Compound & Space group & Theory & Result \\
\hline
orthorhombic rhenium(IV) oxide & - & r2SCAN & energy separation to the next valence band of the same spin 0.00 eV \\
olivine Mn$_2$GeS$_4$ & - & r2SCAN & energy separation to the next valence band of the same spin 0.18 eV \\
CaBi$_2$MnO$_6$ & R3, No. 146 & r2SCAN+U & energy separation to the next valence band of the same spin 0.01 eV \\
Ag$_2$CoGaF$_7$ & Imma, No. 74 & r2SCAN+U & energy separation to the next valence band of the same spin 0.06 eV \\
K$_4$AgNp$_3$O$_{12}$ & Im-3m, No. 229 & r2SCAN & energy separation to the next valence band of the same spin 0.00 eV \\
Li$_6$Mn$_2$O$_7$ & P-1, No. 2 & r2SCAN+U & energy separation to the next valence band of the same spin 0.01 eV \\
Cs$_2$NiAuBr$_6$ & I4/mmm, No. 139 & r2SCAN+U+rVV10 & energy separation to the next valence band of the same spin 0.62 eV \\
Fe$_2$WO$_6$ & Pnnm, No. 58 & r2SCAN+U & energy separation to the next valence band of the same spin 0.21 eV \\
Na$_2$CoTeO$_6$ & Cc, No. 9 & r2SCAN+U & energy separation to the next valence band of the same spin 0.01 eV \\
LaPuH5 & Cc & r2SCAN & energy separation to the next valence band of the same spin 0.09 eV \\
CsRb2UF6 & R3 & r2SCAN+U & energy separation to the next valence band of the same spin 0.00 eV \\
CsZn2UCl8 & R-3 & r2SCAN+U & energy separation to the next valence band of the same spin 0.00 eV; splitting between the highest spin-up and highest spin-down valence states 2.02 eV \\
LiTl$_3$V$_2$Cl$_9$ & C2/m, No. 12 & r2SCAN+U & energy separation to the next valence band of the same spin 0.40 eV \\
Ba$_2$Ac$_2$Mn$_4$O$_{11}$ & Cmmm, No. 65 & r2SCAN+U & energy separation to the next valence band of the same spin 0.00 eV \\
TlBaUBr$_6$ & P-31c, No. 163 & r2SCAN+U & energy separation to the next valence band of the same spin 0.00 eV; splitting between the highest spin-up and highest spin-down valence states 1.90 eV \\
cubic K$_2$Mn$_2$(SO$_4$)$_3$ & - & r2SCAN+U & energy separation to the next valence band of the same spin 0.00 eV \\